Simulation summary

monoclinic hafnium oxide, O$_{\mathrm{i}}$–Si$_{\mathrm{Hf}}$ complex, charge +1, spin 1/2, about C1 symmetry, nucleus: Hf with 8 O at 2.03 to 2.68 Å, 2.68 Å from the atom with the most spin
functional: r2SCAN on HSE06 geometries
remark: the isotropic part lacks core polarization
¹⁷⁷Hf isotropic hyperfine parameter a$_{iso}$: -4.16 MHz
¹⁷⁷Hf anisotropic hyperfine parameter b (A∥ = a + 2b): -0.20 MHz